Simulation summary

[scalar-relativistic r2SCAN] isolated system of one neutral sodium atom and one neutral xenon atom, spin-polarized (unrestricted), lowest state found (remark: spin-contaminated, so the true ground state's may differ): number of excess majority-spin electrons at a distance of 0.6 Å = 1
[DFT-r2SCAN] diffusion of the Sc self-interstitial along the coincidence interface of Al3Sc(111) with Si-terminated 3C-SiC(111), 4:13 supercell match, relative rotation 13.9°, with the strain (4.1% and 4.1%) applied to SiC (remark: this method missed its lab check; an idealized interface; the defect's lowest form includes an antisite, and might come apart): defect segregation energy with respect to bulk Al3Sc (negative = bound) = -2.45 eV
[DFT-r2SCAN] 4H-SiC (space group P63mc), Ti on C's site, 4H polytype, hexagonal (h) C site, charge +2, Ti relaxed off the site, like an interstitial beside a vacancy: distance r(Ti–C) to the 2 nearest C atoms adjacent to Ti or to its site before relaxation = 2.14 angstrom, spring constant for stretching between titanium and each of the 2 closest carbon atoms adjacent to it or to its initial position = 7.8 eV/Å², d(Ti–Si) for the nearest Si atom among the neighbours of Ti and of its original site = 2.23 angstrom, k_stretch(Ti–Si) for the Si closest to Ti among those adjacent to it or to its initial site = 16.2 eV/Å², Ti–Si distance for the 2nd to 3rd nearest Si atoms among the neighbors of Ti and of its initial site = 2.34 angstrom, k_stretch(Ti–Si) for the 2nd–3rd nearest Si neighbouring Ti or its starting site = 12.0 eV/Å²
[harmonic transition-state theory on RPBE//rev-vdW-DF2] Al(CH3)2* + TaI5* -> Al(CH3)2I* + TaI4* on Al-terminated Al3Ta (110) (remark: a lower minimum lies just before the saddle; further bonds break past the saddle): log10 of the forward rate constant in s⁻¹ at 200 °C, per site at unit coverages = 11.4, log10 of the forward rate constant in s⁻¹ at 300 °C, per site at unit coverages = 11.5, log10 of the forward rate constant in s⁻¹ at 400 °C, per site at unit coverages = 11.6
[DFT-PBEsol] GaK (space group Pnma, #62), r2SCAN-optimized geometry with lattice parameters b < c < a: ballistic-limit conductance per cross-sectional area, current crossing the (111) plane = 0.214 ×10¹⁵ S/m²
[LAK + Boltzmann transport with a constant mean free path] antiperovskite AuCa3N, structure optimized with r2SCAN (remark: the same calculation in r2SCAN missed its lab check; the mean Hall coefficient's sign depends on the scattering that is assumed): ordinary R_H at 295 K (low-field limit, negative if electron-like) = -1.23 ×10⁻¹⁰ m³/C
[r2SCAN on r2SCAN+rVV10 geometries] hydrogenated amorphous silicon carbide (SiC:H) with 42% H (modelled as Si40C44H60), one Ar atom, at one cell's bottleneck, in a ring of 12 Si and 12 C atoms, centred 1.4 Å from the nearest atom of the undisturbed glass, closest contact Ar to H 2.23 Å (remark: not checked against measurements; the glass is a bond-switching model): bottleneck energy of the easiest permeation path through the glass, relative to the permeant in vacuum = 2.63 eV, E_TS − E_min for diffusion (TS: highest point of the easiest path through the glass, min: lowest-energy site) = 2.03 eV
[r2SCAN+rVV10 on rescaled rev-vdW-DF2 geometries] outward diffusion of H at the Si-terminated tetragonal MoSi2(112) surface, the most weakly bound atom of an adsorbed layer of 9.7 H atoms/nm² (8 per cell), with the others left on the surface, from its most stable site 2.15 to 4.3 Å deep to that up to 2.15 Å deep (remark: not checked against measurements; a lower minimum on the inner side makes the barrier from there higher): energy barrier for the entire pathway, neglecting zero-point vibrational energy = 0.23 eV